Calculated properties

| formula | symmetry | system | theory | remark | result | experimental value |
|---|---|---|---|---|---|---|
| (11-20)-oriented MgSc4C2S surface | No. 187 | d_slab = 6.7 Å | DFT (PBEsol) | - | density of states within about 0.2 eV of the Fermi level 0.467 states/eV per atom | - |
| BaCu2Sb2 | P4/nmm | (100) surface, 9.3 Å film | DFT-LDA | - | density of states within about 0.2 eV of the Fermi level 0.441 states/eV per atom | - |
| Fe-Co-Ni compound FeCoNi | No. 62 | (001) face, d_slab = 11.2 Å | HSE06 hybrid DFT | - | density of states within about 0.2 eV of the Fermi level 0.231 states/eV per atom; spin polarisation near the Fermi level -20.32 %; largest spin moment on one atom 3.432 μB | - |
| NbInS2 | - | (11-20) film, about 8 Å thick, with Sb for the outermost Nb | r2SCAN meta-GGA | - | density of states within about 0.2 eV of the Fermi level 0.099 states/eV per atom | - |
| Fe-Ir-Rh compound Fe2IrRh6 | No. 12 | (001) face, d_slab = 12.9 Å | r2SCAN meta-GGA | - | density of states within about 0.2 eV of the Fermi level 1.173 states/eV per atom; spin polarisation near the Fermi level 15.69 %; largest spin moment on one atom 3.311 μB | - |
| Mg-Zn-Sn compound Mg3Zn2Sn | No. 123 | (110) face, d_slab = 4.7 Å | r2SCAN meta-GGA | doubtful | density of states within about 0.2 eV of the Fermi level 0.289 states/eV per atom | - |
| Nb-W compound Nb4W3 | No. 166 | (0001) face, d_slab = 19.4 Å | HISS+SOC | doubtful | density of states within about 0.2 eV of the Fermi level 0.628 states/eV per atom | - |
| tantalum tungsten carbide Ta2WC3 | No. 139 | (001) face, d_slab = 19.8 Å | TM | - | density of states within about 0.2 eV of the Fermi level 0.367 states/eV per atom | - |
| SbVS4 | No. 12 | - | r2SCAN+rVV10 | - | density of states within about 0.2 eV of the Fermi level 0.308 states/eV per atom; spin polarisation near the Fermi level 76.09 %; largest spin moment on one atom 1.586 μB | - |
| rubidium sodium mercury fluoride Rb2NaHgF6 | No. 87 | - | r2SCAN+SOC | - | density of states within about 0.2 eV of the Fermi level 0.793 states/eV per atom | - |
| Y3PSb2 | No. 139 | - | WC | - | density of states within about 0.2 eV of the Fermi level 0.137 states/eV per atom | - |
| YTiNbIr2 | I-4m2 | - | r2SCAN meta-GGA | - | density of states within about 0.2 eV of the Fermi level 0.649 states/eV per atom | - |
| La-Rh-In compound La3Rh2In3 | No. 12 | (010) face, d_slab = 9.6 Å | DFT (PBEsol) | - | density of states within about 0.2 eV of the Fermi level 0.865 states/eV per atom | - |
| Co-Ag-Al compound Co3Ag2Al | No. 12 | (100) face, d_slab = 8.1 Å | r2SCAN meta-GGA | - | density of states within about 0.2 eV of the Fermi level 0.642 states/eV per atom; spin polarisation near the Fermi level -44.94 %; largest spin moment on one atom 1.940 μB | - |
| Fe4Pd4Ni5 | - | (100) film, about 9 Å thick (on the ordered crystal's own axes) | r2SCAN meta-GGA | - | density of states within about 0.2 eV of the Fermi level 0.594 states/eV per atom; spin polarisation near the Fermi level -63.64 %; largest spin moment on one atom 3.399 μB | - |
| La-Sc-Zn compound La5ScZn4 | - | film, in (110) orientation,, ~8 Å thick | HSE06 hybrid DFT | - | density of states within about 0.2 eV of the Fermi level 0.790 states/eV per atom | - |
| Nb-Mo compound NbMo4 | No. 69 | - | N12 | - | density of states within about 0.2 eV of the Fermi level 0.576 states/eV per atom | - |
| Co-Ni compound CoNi | No. 62 | - | AM05 | - | density of states within about 0.2 eV of the Fermi level 1.046 states/eV per atom; spin polarisation near the Fermi level -71.40 %; largest spin moment on one atom 1.690 μB | CoNi (Fm-3m): ordered moment = 1.8 μB (for Co, neutron diffraction) |
| Sr-Cu compound Sr2Cu | - | film, in (110) orientation,, t ≈ 8 Å, outermost Cu atoms replaced with Mg | EV93 | - | density of states within about 0.2 eV of the Fermi level 1.261 states/eV per atom | - |
| Mo-Ru-Al compound MoRu3Al2 | No. 123 | - | HISS | - | density of states within about 0.2 eV of the Fermi level 0.395 states/eV per atom | - |
| CrGa2S4 | P-3m1 | sheet, 1 layer | DFT-LDA | - | density of states within about 0.2 eV of the Fermi level 0.212 states/eV per atom; spin polarisation near the Fermi level -98.12 %; largest spin moment on one atom 1.911 μB; magnetocrystalline anisotropy (positive for an easy axis) -0.044 meV/atom; magnetocrystalline anisotropy per area of the film (positive for an easy axis) -0.453 mJ/m²; orbital moment of the most magnetic element -0.011 μB | - |
| Au-Zn compound AuZn5 | No. 189 | (10-10) face, d_slab = 4.1 Å | HSE06 hybrid DFT | - | density of states within about 0.2 eV of the Fermi level 0.337 states/eV per atom | - |
| Ti5Mo3 | P4/mmm | (110) surface, 6.7 Å film | DFT-LDA | - | density of states within about 0.2 eV of the Fermi level 1.646 states/eV per atom | - |
| Ba-Pd-Zn compound Ba6Pd2Zn | No. 162 | (11-20) face, d_slab = 7.9 Å | r2SCAN meta-GGA | - | density of states within about 0.2 eV of the Fermi level 0.896 states/eV per atom | - |
| yttrium zirconium nitride YZr4N4 | No. 87 | (001) face, d_slab = 6.8 Å | HSE06 hybrid DFT | - | density of states within about 0.2 eV of the Fermi level 0.243 states/eV per atom | - |
| Pd-Ag compound Pd5Ag7 | No. 12 | (100) face, d_slab = 12.9 Å | r2SCAN meta-GGA | - | density of states within about 0.2 eV of the Fermi level 0.381 states/eV per atom | - |
| Zr6SiSb2 | P-62m | - | r2SCAN+SOC | - | density of states within about 0.2 eV of the Fermi level 0.379 states/eV per atom | - |
| Pd-Ag compound PdAg5 | No. 65 | (100) face, d_slab = 4.0 Å | r2SCAN meta-GGA | doubtful | density of states within about 0.2 eV of the Fermi level 0.309 states/eV per atom | - |
| Ag-Al compound Ag6Al | No. 139 | (001) face, d_slab = 13.5 Å | DFT (PBEsol) | - | density of states within about 0.2 eV of the Fermi level 0.230 states/eV per atom | - |
| Sc5GaTe4 | I4/m | - | HSE06 hybrid DFT | - | density of states within about 0.2 eV of the Fermi level 0.386 states/eV per atom | - |
| Ca-Pt-Ga compound CaPtGa2 | - | film, in (010) orientation,, t ≈ 10 Å, outermost Ca atoms replaced with Eu | HSE06 hybrid DFT | - | density of states within about 0.2 eV of the Fermi level 0.400 states/eV per atom; spin polarisation near the Fermi level -3.97 %; largest spin moment on one atom 6.980 μB | - |
| zirconium nickel copper silicide ZrNiCuSi2 | No. 119 | (100) face, d_slab = 3.7 Å | HSE06 hybrid DFT | - | density of states within about 0.2 eV of the Fermi level 0.282 states/eV per atom | - |